DFT results

An atomically thin sheet of ordered Ge0.5Si0.5P [Cm, No. 8] (3 ML) was studied in HSE06@PBE, where its calculated band gap equals 1.00 eV.